Calculated properties

crystal & space group & case & theory & static dielectric constant \\
\hline
Al2PAs & R3m & +1% uniaxial strain along [0001] & DFT-PBEsol & 11.1 \\